Calculated properties

Q: What does r2SCAN give for Ga2O3 (R-3c) (corundum-type structure, in tension along [10-10], other stresses relaxed)?
A: The lateral strain normal to both the tensile axis and [-12-10] at 1% elongation is -0.2 %, the lateral strain normal to both the tensile axis and [-12-10] at 2.5% elongation is -0.5 %, the lateral strain normal to both the tensile axis and [-12-10] at 5% elongation is -0.8 %, the lateral strain normal to both the tensile axis and [-12-10] at 7.5% elongation is -1.0 %, the lateral strain normal to both the tensile axis and [-12-10] at 8.8% elongation is -0.9 % and the lateral strain normal to both the tensile axis and [-12-10] at 10% elongation is -0.7 %.

Task: estimate the r²SCAN+rVV10 result for the reaction F* + H* → HF(g) (recombinative desorption) at the two atoms of one dimer (Ge-F and Sn-H) on otherwise clean Ge(001)-(2×1) surface (2.56 nm² slab cell).
Answer: zero-point vibrational energy correction to the barrier height -0.07 eV and change in the reaction energy on including ZPE, with the products fully separated 0.02 eV

Q: What does r2SCAN give for Sc on Si's site next to vanadium (V, which isn't a vacancy) on Si's site in 4H-SiC (P63mc) (on the quasi-cubic site of Si and the quasi-cubic site of Si, net spin 1 μB at charge +1 and 0 μB at charge 0, in a metastable form at charge 0) (remark: one charge would lose its carrier to a band; from an extrapolated curve; such values missed their lab check)?
A: The reorganization energy in charge state +1, from the optimized geometry of charge state 0 is 0.17 eV and the mean number of phonons emitted (Huang–Rhys factor) on relaxing in charge state +1 from the charge 0 geometry is 3.1.

Task: estimate the LAK on r²SCAN geometries result for the P-4m2 phase of Si3Ge with tellurium substituted for 3.12% of its germanium atoms (3.8×10²⁰ dopants per cm³) (neutral dopants arranged periodically in an ordered alloy, fixed undoped r2SCAN cell, without spin-orbit interaction) (remark: not checked against measurements).
Answer: rms electron–defect scattering matrix element of the dopant multiplied by supercell volume Ω, for q = 0.57 Å⁻¹ at 0.21 eV from the conduction band edge 64 eV Å³

Task: estimate the r²SCAN+rVV10 result for the reaction GeCl4(g) + H* → GeCl3* + HCl(g) (exchange with a surface group; the two bonds swap partners) at a surface Ge atom on Ge(110)-H surface (1.36 nm² slab cell).
Answer: R(Ge-Ge) in the transition-state geometry, new bond 2.65 Å, transition-state interatomic distance of the Cl–H bond made in the reaction 2.03 Å, transition-state interatomic distance of the Ge–Cl bond broken in the reaction 2.46 Å, transition-state interatomic distance of the Ge–H bond broken in the reaction 1.61 Å and lower bound on the imaginary frequency of the transition state 291 1/cm

Q: What does r²SCAN with HSE06 band edges give for the Ru(Al) defect in Ga3AlP4 (P-43m) (alloy with ordered site occupancies) (remark: a charge may not be stable)?
A: The minimum stable charge state is -2 e.

Q: What does ωB97M-V//ωB97X-D3(BJ) give for the homogeneous gas reaction in which SiHCl3 and BBr3 swap ligands to yield SiBrCl3 and BHBr2 (remark: not checked against measurements)?
A: The ΔH of reaction at 298 K is -19.0 kJ/mol, the Gibbs free energy of reaction at 100 °C and 1 bar is -21.5 kJ/mol, the Gibbs free energy of reaction at 200 °C and 1 bar is -22.1 kJ/mol, the Gibbs free energy of reaction at 300 °C and 1 bar is -22.7 kJ/mol and the Gibbs free energy of reaction at 400 °C and 1 bar is -23.3 kJ/mol.

Q: What does r²SCAN-D4/SMD//B3LYP-D4 with 12 explicit outer waters give for the aqueous speciation reaction [ReO3(OH)(H2O)] + C2H4O2 = [ReO3(C2H4O2)(OH)] + H2O (ligand, in any protonation state: acetate) (remark: not checked against measurements, and ωB97M-V/SMD's mean absolute error on binding constants is 2.5 log units; a species may have a lower form)?
A: The log_10 K (25 °C) is -2.8.

Task: estimate the PW6B95-D3(BJ)//ωB97X-D3(BJ) result for the gas-phase oxidative addition CoCl2 + CH3CH2I → Co(C2H5)Cl2I (remark: the same calculation in ωB97M-V missed its lab check on transition metals' reaction enthalpies; spin-contaminated; a ground state's spin is unsure).
Answer: ΔH of reaction at 298 K 72.2 kJ/mol

Q: What does LAK on r²SCAN geometries give for a Zn atom (bonded to 5 O; to 4 O without the defect; 3.00 Å from the defect) at an O vacancy with one H 3.4 Å away (charge -1; as H on metal; the missing O was bonded to 3 In and 1 Zn; the metals nearest to the vacant site are Ga at 1.6 Å, In at 1.7 Å, In at 2.4 Å, Zn at 3.0 Å and In at 3.6 Å) in amorphous InGaZnO_x (In/Ga/Zn molar ratio 2/1/1) (remark: such values missed their lab check; a learned potential made the glass; metals trap two of the electrons, and in HSE06 such forms are almost never as stable as charge +1)?
A: The ⁶⁷Zn NMR quadrupolar coupling parameter C_Q is -10.2 MHz.

Task: estimate the r²SCAN with half a core hole result for an O atom (neighbours Ga at 1.79 Å (which has 4 O), In at 2.16 Å (5 O), In at 2.21 Å (5 O)) in amorphous InGaZnO_x (In/Ga/Zn molar ratio 2/2/1) (defect-free quenched configuration #5, spectral broadening 1 eV, measured ZnO peak used as the energy calibration standard) (remark: such values missed their lab check; a learned potential made the glass).
Answer: E_onset (O K-edge, σ = 0.25 Mb) 531.43 eV, centroid energy of the O K-edge absorption spectrum between 528 and 548 eV 538.61 eV, O K-edge XAS peak position (1st of 2 peaks) 536.5 eV and hν at the 2nd of 2 O K-edge absorption maxima 538.8 eV

Task: estimate the r2SCAN result for O interstitial in amorphous Ga-Zn-O (Ga:Zn = 2:1) (at a site where it rests at charge 0 as a peroxide ion, with O bonded to Ga at 1.95 Å, Zn at 2.03 Å, Ga at 2.03 Å, and O bonded to Ga at 1.99 Å, Zn at 2.22 Å, Fermi level at the conduction band minimum, against ½O2) (remark: a learned potential made the glass; not checked against measurements, and a related check on crystals missed; a single hole may be bound too weakly; one site in one model; a lower form of another sort isn't counted; the holes would rather be in the valence band).
Answer: formation energy in charge state -1 0.21 eV

Q: What does r2SCAN give for an O atom (bonded to 1 In and 3 Zn; 3.17 Å from the defect) at an O vacancy with one H 2.4 Å away (charge -1; as H on metal; the missing O was bonded to 1 In and 3 Zn; the metals nearest to the vacant site are In at 1.7 Å, Zn at 1.8 Å, Zn at 2.0 Å, Zn at 2.3 Å and In at 3.3 Å) in a-InZnO (In:Zn = 1:3) (remark: such values missed their lab check; a learned potential made the glass; it may ionize in a larger cell; metals trap two of the electrons, and in HSE06 such forms are almost never as stable as charge +1)?
A: The ¹⁷O quadrupolar coupling constant C_Q is -2.53 MHz and the electric-field-gradient (EFG) asymmetry η is 0.74.

Task: estimate the transition-state theory on rev-vdW-DF2//r²SCAN+rVV10 result for the reaction O-GaMe2* + glycol → O-GaMe(OCH2CH2OH)* + CH4 (co-reactant's ligand exchange; following O-H* + GaMe3 → O-GaMe2* + CH4; the grafted Ga is bonded to one O and one OH of the surface) on α-cristobalite SiO2(101) slab with 4.9 single Si–OH groups per square nanometer of surface (periodic cell with a 1.63 nm² cross section) (remark: r2SCAN+rVV10 missed its lab check on barriers).
Answer: common logarithm of the rate coefficient in s⁻¹ for reaction from the adsorbed state at T = 100 °C -2.6, common logarithm of the rate coefficient in s⁻¹ for reaction from the adsorbed state at T = 200 °C 0.5, common logarithm of the rate coefficient in s⁻¹ for reaction from the adsorbed state at T = 300 °C 2.5 and common logarithm of the rate coefficient in s⁻¹ for reaction from the adsorbed state at T = 400 °C 3.9

Q: What does transition-state theory on r²SCAN+rVV10 give for the reaction O-H* + Ti(OMe)4 → O-Ti(OMe)3* + MeOH (first ligand exchange) on hydroxylated α-Al2O3(0001) (15.3 bridging OH nm⁻²) (periodic cell with a 1.37 nm² cross section) (remark: this method missed its lab check on barriers; a higher saddle may lie on the way)?
A: The common logarithm of the rate coefficient in s⁻¹ for reaction from the adsorbed state at T = 100 °C is 5.5, the common logarithm of the rate coefficient in s⁻¹ for reaction from the adsorbed state at T = 200 °C is 6.9, the common logarithm of the rate coefficient in s⁻¹ for reaction from the adsorbed state at T = 300 °C is 7.8 and the common logarithm of the rate coefficient in s⁻¹ for reaction from the adsorbed state at T = 400 °C is 8.4.

Q: What does ωB97M-V//ωB97X-D3(BJ) give for an intermediate of the gas-phase ligand exchange Co(Me-amd)2 + Zn(C2H5)2 → Co(Me-amd)(C2H5) + Zn(Me-amd)(C2H5) (quartet, with both the old and the new bonds; Me-amd: N,N'-dimethylacetamidinate) (remark: not checked against measurements)?
A: The ΔH(298 K) relative to separated reactants is -72.5 kJ/mol.

Task: estimate the PBEsol result for an ordered alloy with Ga on 1 of 8 In sites in indium(III) phosphide (F-43m) (cell formula In7GaP8, SG F-43m, charge 0, tensile axis [111], other σ_ij = 0).
Answer: true tensile stress at 14.3% strain 12.0 GPa, true tensile stress at 15% strain 12.0 GPa, true tensile stress at 15.6% strain 11.9 GPa, true tensile stress at 16.2% strain 11.7 GPa and true tensile stress at 17.5% strain 11.3 GPa

Task: estimate the HSE06 on r²SCAN geometries result for a Zn atom (bonded to 3 O at 1.89 to 1.96 Å) in amorphous Ga-Zn oxide (Ga:Zn = 1:2) (defect-free, quenched sample 6) (remark: such values missed their lab check; a learned potential made the glass).
Answer: ⁶⁷Zn NMR quadrupolar coupling parameter C_Q 48.7 MHz

Task: estimate the r²SCAN+rVV10 result for tetragonal (P42/nmc) ZrO2 with Ca on 6.25% of the cation sites and Mo on 6.25% of the cation sites (stress-free, one quasi-random Zr28Ca2Mo2O64 cell).
Answer: average transverse effective charge Z*_T of Ca 2.55 e, average transverse effective charge Z*_T of Zr 5.46 e, average transverse effective charge Z*_T of Mo 5.89 e and average transverse effective charge Z*_T of O -2.65 e

Task: estimate the rev-vdW-DF2 result for CH4 adsorbed on Si-terminated PtSi(011) (axes b < a < c) precovered with 3.8 CH3 per nm² (simulation cell of 1.58 nm² in the surface plane) (remark: this method missed its lab check on clean surfaces).
Answer: ΔE_ads (negative for stable adsorption) -0.17 eV and ΔE_ads relative to the clean surface (positive = weaker adsorption) -0.03 eV

Task: estimate the TASK on r²SCAN+rVV10 geometries result for iron-doped 2H-MoSe2 (P63/mmc) at a doping level of 6.7×10²⁰ atoms/cm³ (4.17% Mo-site substitution) (bulk vdW solid, neutral dopant array, undoped-host lattice parameters from r2SCAN+rVV10, site point group mm2, SOC off) (remark: not checked against measurements; another form is close in energy, and other methods may prefer it).
Answer: dopant-induced energy shift of the lowest level arising from conduction-band-edge splitting in the majority-spin channel -0.026 eV, spectral weight of the lowest majority-spin level of the split conduction band minimum 36 %, shift ΔE of the second-lowest CBM-derived majority-spin level upon doping 0.051 eV, percentage spectral weight of the second-lowest split CBM level, majority-spin channel 39 %, energy shift with doping of the third-lowest level split from the conduction band edge (majority spin) 0.175 eV and majority-spin weight of the third-lowest level split from the CBM 14 %

Q: What does rev-vdW-DF2 give for Pd-substituted NiSi2(111) (Si-terminated, one Si → Pd, site depth 4.6 Å)?
A: The Pd z-coordinate relative to the top atoms of the clean slab (positive towards vacuum) is -4.62 Å, the displacement Δr of Pd from its nominal lattice site is 0.00 Å, the nearest-neighbor Pd–Ni distance is 2.51 Å, the nearest-neighbor Pd–Si distance is 2.59 Å, the AIM atomic charge q_Pd is -0.49 e and the largest host-lattice atomic displacement u_max is 0.23 Å.

Task: estimate the HSE06 on r²SCAN+rVV10 geometries result for a slab model of the orthorhombic Pca21 ZrO2 (011) surface (free-standing, 4 cation layers) (polar axis along c, 3 H2O adsorbed on each surface and 1 H⁺ transferred from the positive to the negative surface per 38 Å² cell) (remark: not checked against measurements; some molecules are loosely bound and turn easily; sensitive to the arrangement of H).
Answer: difference in vacuum energy level, positively poled face minus negatively poled face -0.72 eV

Q: What does rev-vdW-DF2 give for F absorbed interstitially just under the Sc-terminated ScSi(010) surface (axis convention c < a < b, Γ_F = 1.7 nm⁻², preferred site 0–2.15 Å deep) (remark: run without spin, though it may be magnetic; metastable, as a structure with a displaced host atom lies lower)?
A: The F vib. freq. (fixed host, min. of 3 modes) is 243 1/cm, the second lowest of the three F normal-mode frequencies in a rigid host is 308 1/cm and the ν_max(F) (highest of 3 modes, fixed host) is 382 1/cm.

Q: What does HISS give for F_i in low-density a-InGaZnO4 (ρ = 5.24 g/cm³) (site where it relaxes to a fluoride ion in charge state -1, F coordinated to two Zn atoms at 1.96 and 2.01 Å, E_F at the CBM, relative to ½F2) (remark: a learned potential made the glass; not checked against measurements; one site in one model)?
A: The formation energy in charge state -1 is -4.04 eV.

Task: estimate the transition-state theory with Eckart tunneling on r²SCAN-D4//ωB97X-D3(BJ) (ωB97X-V for some structures) result for the gas-phase oxidative addition Ru(cymene) + HF → RuH(cymene)F (cymene: p-cymene) (remark: the same calculation in ωB97M-V missed its lab check on rates; needs a change of spin, so may be far slower; may be far slower at low pressure).
Answer: decadic logarithm of the infinite-pressure rate coefficient in cm³ s⁻¹ molecule⁻¹ for the triplet route at 100 °C -11.1, decadic logarithm of the infinite-pressure rate coefficient in cm³ s⁻¹ molecule⁻¹ for the triplet route at 200 °C -11.4, decadic logarithm of the infinite-pressure rate coefficient in cm³ s⁻¹ molecule⁻¹ for the triplet route at 300 °C -11.5 and decadic logarithm of the infinite-pressure rate coefficient in cm³ s⁻¹ molecule⁻¹ for the triplet route at 400 °C -11.6

Task: estimate the r²SCAN+rVV10 result for the reaction Al-O + NH3 → Al-NH2 + H-O of one molecule with one Al-O bond in Al2SiO5 (amorphous) (at one 1.72 Å bond picked for a low transition state and for a low product, with the attacked Al bonded to 4 O, and the leaving O to 2 Al at an angle of 169° to the bond, in the product) (remark: a learned potential made the glass; other bonds change too; the attacked bond doesn't fully break).
Answer: Al(attacked)–O(leaving) distance 1.86 Å, d(Al–N) between the attacked atom and the N from the molecule 1.91 Å, interatomic distance between the reacting molecule's N and the migrating H 3.86 Å and distance between the leaving-group oxygen and the transferring hydrogen 0.99 Å

Task: estimate the r2SCAN result for Mn substituting for Al at the coincidence interface of NiAl(110) with Si-terminated 3C-SiC(111) (one solute atom per 1.16 nm², matched at 10:14 surface cells, rotated by 10.9°, SiC strained by 1.4% and -0.6%) (remark: not checked against measurements; an idealized interface, with no sites tried inside the SiC; may not be fully relaxed; includes a transfer of charge that parted faces wouldn't have).
Answer: free-surface segregation energy E_seg^FS (solute on the SiC fracture surface, referenced to a substitutional site in bulk NiAl, negative if bound) 1.70 eV

Task: estimate the RPBE on rescaled r²SCAN geometries result for a free-standing 1.83 nm thick (112) film of titanium trialuminide (I4/mmm) (D0₂₂ structure, 8 atomic layers) (remark: functionals differ widely on its moments).
Answer: max. site magnetic moment 0.00 μ_B

Q: What does DD-PBE0 on HSE06 geometries give for Ga on In's site next to N on O's site in bixbyite In2O3 (Ia-3) (charge 0, spin 1/2, on the In site with 6 O at a mean 2.19 Å, about C1 symmetry, nucleus: In with 6 O at 2.13 to 2.23 Å, 4.19 Å from the atom with the most spin)?
A: The spin density integrated over the atom's Voronoi cell is 0.000 electrons.

Task: estimate the LC-ωPBE-D3(BJ)/SMD//B3LYP-D4 result for the aqueous cleavage of the In-As bond of In(OH)2(H2O)-AsH2 (a cluster model of InAs) by water (2 further explicit waters, in pure water, hydrolysis) (remark: this method missed its lab check; the change with temperature is unreliable; the metal has fewer neighbors than in many solids, so may react far more easily than its film; the metal may hold too few waters; ωB97M-V's barriers on metals are below measured ones).
Answer: per-bond log10 TST rate (rate in s⁻¹) in water alone at T = 80 °C -1.4 and per-bond log10 TST rate (rate in s⁻¹) in water alone at T = 160 °C -0.6

Q: What does r²SCAN+rVV10 give for the antiparallel CdBr2 bilayer at a fractional shift of 1/6 along the long cell diagonal from AbC CbA stacking (upper layer shifted) (sites lettered from the bottom, anions in capitals, AbC AcB is at 1/3) (remark: not checked against measurements)?
A: The stacking energy ΔE_stack relative to the AbC AcB registry is 40.32 meV per unit cell, the spacing of the atomic planes bounding the van der Waals gap is 3.583 Å and the potential step (top vacuum minus bottom vacuum) is -0.9 mV.